Q: What does B3LYP-D4/C-PCM with no outer waters give for the [Ni(C4H13N3)(H2O)3]²⁺ complex in water (octahedral, triplet, ligand bound by 3 amine N; ligand, in any protonation state: diethylenetriamine)?
A: The bond length from Ni to the ligand's amine N is 2.093 Å, the shortest bond length from Ni to water is 2.132 Å and the longest bond length from Ni to water is 2.160 Å.